Crystal	Space group	System	Functional	Result
ordered ScP0.25As0.75	Cmmm	-3% axial strain in the [010] direction	PET-OMat-S (machine-learned potential)	elastic strain energy 11.97 meV/atom; uniaxial stress (+ tensile, − compressive) -6.693 GPa
Nb3Mo4	R3m	-	MACE-MPA-0 (machine-learned potential)	V/N 16.7 Å³ per atom
CuMg3Zn2	Amm2	on the lattice of AgMg3Zn2	DFT (PBEsol)	wavenumber of the lowest-lying optical phonon at the Brillouin zone centre (negative if imaginary) 73.47 cm-1
Zr2VC	P-6m2	-	HSE06 hybrid DFT	calculated energy band gap 0.00 eV
Be2SSe	P-4m2	at 3 GPa	r2SCAN meta-GGA	dilatation ΔV/V -3.152 %
ZrPd2In	P63/mmc	-	DFT (PBEsol)	resistivity ρ at 300 K 23.0 μΩ cm
RbSc2F7	Cmmm	-	DFT (PBEsol)	shear modulus (VRH average) 40.55 GPa; polycrystalline Young's modulus (Hill) 104.2 GPa; Voigt-Reuss-Hill Poisson ratio ν_VRH 0.285; polycrystalline longitudinal sound velocity 6.114 km s⁻¹; transverse sound velocity v_t of the polycrystalline aggregate 3.353 km s⁻¹
Zr2SiGeO8	I-4m2	+2% isotropic strain within the (110) plane	r²SCAN+D3(BJ)-ATM	mean high-frequency relative permittivity 4.053; direction-averaged n(0) 2.013